Calculated properties

r2SCAN on r2SCAN+rVV10 geometries run on α-cristobalite SiO2(101) with 4.9 single silanols per nm², Si atom (in H5HfO3Si; bonded to 3 H and O) of the adsorbed product of the step Hf-O-H* + SiH3(NiPr2) → Hf-O-SiH3* + HNiPr2 (earlier: HfCl4 binds at O-H and loses Cl as HCl, then H2O replaces the grafted group's Cl with OH, releasing HCl (three times)), coverage 0.61 per nm² (remark: the product may have lower forms) finished: Bader effective charge of silicon in the ground state = 2.78 e, Si Bader charge (core-hole state, incl. hole charge) = 2.20 e, Bader electron gain ΔN of the adsorbate in response to core ionization (overestimates the transferred charge) = 0.10